underdense amorphous InGaZnO4 of density 5.24 g/cm³, O atom (bonded to 2 Ga and 1 Zn; 2.92 Å from the defect) at an O vacancy (charge 0; the missing O was bonded to 2 In and 1 Ga; nearest metals In at 2.4 Å, In at 2.5 Å, Ga at 3.1 Å, Ga at 3.4 Å and In at 3.5 Å) by r2SCAN (remark: not checked against measurements; a learned potential made the glass; with the core hole its sign may differ) -> initial-state O 1s binding-energy shift (relative to its element's mean in the defect-free film) -0.10 eV, initial-state O 1s binding-energy shift (relative to the same atom without the defect) -0.03 eV